formula & system & method & remark & result \\
\hline
clean Si(111)-2×2 with adatoms & band of the twist of SiH2 bonded to two Si (mixed with the rock of SiH3 bonded to Si; one mode per cell) at the reacting site after the step Si2H6(g) → Si2H5* + H* (at an adatom and the nearest rest atom (bare Si and bare Si)), computational cell 1.5 nm² in area & DFT (PBEsol) & not checked against measurements; the product may have lower forms; rough, from few k-points & integrated IR absorption intensity per cell, summed over both in-plane polarisations 26 km/mol \\
α-cristobalite SiO2(101) slab bearing 4.9 NH2 per square nanometer of surface & band of the scissor of NH2 bonded to Hf and Si (one mode per cell) at the reacting site after the step N-H* + Hf(NEtMe)4 → N-Hf(NEtMe)3* + HNEtMe, computational cell 1.6 nm² in area & rev-vdW-DF2 & not checked against measurements; one of several forms of this termination; the product may have lower forms & surface-normal component of the infrared intensity per cell 7.4 km/mol \\